Q: What does r2SCAN+rVV10//rev-vdW-DF2 give for the reaction H2O* → OH* + H* on Rh(111) precovered with 1.9 (MeCp) per nm² (1.57 nm² cell) (remark: the same calculation in rev-vdW-DF2 missed its lab check on clean surfaces' barriers; the slab's lower magnetic state isn't used; it binds differently on the clean surface; the clean surface's cell may differ in width)?
A: The energy of the transition state less that on the clean surface, both relative to the gas is -0.08 eV.

Q: What does HISS give for an O vacancy plus F close to the interface between SiO2 and a polar face of GaN (1.2 Å into amorphous SiO2 from interface 1 (Ga face, (0001), of GaN)) (remark: one site in one model; not checked against measurements)?
A: The binding energy (positive if bound) relative to a free F atom (charge +1 before and after) is 6.61 eV, the binding energy (positive if bound) relative to a free F atom (charge 0 before and after) is 5.76 eV, the binding energy (positive if bound) relative to a free F atom (Fermi level at the VBM of GaN) is 3.54 eV and the binding energy (positive if bound) relative to a free F atom (Fermi level at mid-gap of GaN) is 5.57 eV.

Q: What does RPBE give for Be on B's site next to C on B's site in h-BN (space group P63/mmc) (at the measured lattice, charge 0, Cs symmetry)?
A: The bond length C-N (the shortest at the defect) is 1.329 Å.

Task: estimate the r2SCAN+rVV10 result for a wurtzite-phase Al0.67Sc0.33N(0001) layer between two palladium (110) contacts held at the same potential (d = 8 cation planes, chain-ordered alloy, fcc Pd electrode strained to the film, abrupt interfaces, one domain, interface at the tip of the polarization) (remark: not checked against measurements; the electrode is strained by up to 5.6%; an electrode reconstructed).
Answer: distance from the film's outermost cations to the electrode's first plane 1.99 Å, buckling of the electrode's first plane 0.60 Å, Bader charge of the nearer half of the electrode -4.81 e/nm², mean Bader charge of the film's outermost N -2.15 e and greatest height of the film's N beyond its outermost cations -0.41 Å

Task: estimate the rev-vdW-DF2//r2SCAN+rVV10 result for the reaction 1/2 S2(g) → S(surface) on silver (111) surface, bare before adsorption, with 4.6 × 10¹⁴ S atoms/cm² adsorbed (0.86 nm² supercell) (remark: r2SCAN+rVV10 missed its lab check; a rebuilt layer, which a real surface needn't reach).
Answer: mean reaction energy (from zero up to this coverage) -1.20 eV and mean reaction energy (from 3.5 per nm² up to this coverage) -1.12 eV

Task: estimate the rev-vdW-DF2//r2SCAN+rVV10 result for the reaction NH2* + H* → NH3(g) (recombinative desorption) at two neighbouring top atoms (In-NH2 and In-H) on otherwise H-covered InN(0001) (H on three top atoms in four, 1.30 nm² cell) (remark: not checked against measurements; a structure isn't fully relaxed; its electronic state is in doubt; the surface rearranged as it relaxed).
Answer: reaction energy (to the adsorbed products, before desorption) -0.33 eV and desorption energy of the gaseous product 1.25 eV

Task: estimate the HSE06 on r2SCAN geometries result for an O atom (bonded to 3 In and 1 Zn; 2.56 Å from the defect) at interstitial H (charge +1; as a hydroxyl; nearest metals Zn at 2.4 Å, Zn at 2.4 Å, In at 2.7 Å, In at 2.9 Å and Ga at 3.0 Å) in In-Ga-Zn oxide (amorphous, 3:1:1 metal atomic ratio) (remark: such values missed their lab check; a learned potential made the glass).
Answer: quadrupole coupling C_Q of ¹⁷O -1.80 MHz

Q: What does r2SCAN+rVV10 give for the reaction F* + SiMe3* → SiMe3F (ligand's removal by a reducing agent's fragment; following SiMe3F → SiMe3* + F*; the grafted Si is bonded to three Cu of the surface) on bare Cu(111) (0.88 nm² cell)?
A: The Si-F distance at the transition state (a bond that the reaction forms) is 2.00 Å, the Si-Cu distance at the transition state (a bond that the reaction breaks, shortest of 3) is 2.65 Å, the Si-Cu distance at the transition state (a bond that the reaction breaks, longest of 3) is 3.81 Å, the F-Cu distance at the transition state (a bond that the reaction breaks, shortest of 3) is 2.12 Å, the F-Cu distance at the transition state (a bond that the reaction breaks, longest of 3) is 3.04 Å and the lower bound on the transition state's imaginary frequency is 185 cm-1.

Q: What does optB86b-vdW on r2SCAN geometries give for a gallium atom occupying a nitrogen lattice site (Ga_N) in TiAlN2 (space group I41/amd, No. 141) (chemically ordered alloy) (remark: not checked against measurements)?
A: The solution energy (against bulk Ga and N2) is 9.38 eV.

Q: What does PW6B95-D3(BJ)//ωB97X-D3(BJ) give for the gas-phase abstraction Ni(tmeda)Cl2 + F → Ni(CH3N(CH2)CH2CH2N(CH3)CH3)Cl2 + HF (tmeda: tetramethylethylenediamine) (remark: the same calculation in ωB97M-V missed its lab check on transition metals' reaction enthalpies; spin-contaminated)?
A: The reaction enthalpy at 298 K is -223.5 kJ/mol.

Task: estimate the r2SCAN on HSE06 geometries result for the fluorine-vacancy pair (F_O–Vac_O) in ZrSiO4 (space group I41/amd, No. 141) (charge -2, spin 1/2, about Cs symmetry, nucleus: Zr with 7 O at 2.23 to 2.79 Å and 1 Si at 2.52 Å, with the most spin) (remark: hardly checked against measurements for such a metal; the orbital term is left out, and may be large; the isotropic part lacks core polarization; in a test radical the isotropic part was over 25% off the all-electron value).
Answer: axial ⁹¹Zr hyperfine coupling b (A∥ = a + 2b) 14.6 MHz

Q: What does PBEsol on HSE06 geometries give for Ca on Zr's site next to a vacancy of O in monoclinic ZrO2 (space group P21/c) (charge -1, spin 1/2, on the O site with 3 Zr at a mean 2.09 Å, about C1 symmetry, nucleus: Zr with 6 O at 2.05 to 2.27 Å, 3.48 Å from the atom with the most spin) (remark: hardly checked against measurements for such a metal; the orbital term is left out, and may be large; the isotropic part lacks core polarization)?
A: The axial ⁹¹Zr hyperfine coupling b (A∥ = a + 2b) is -12.3 MHz.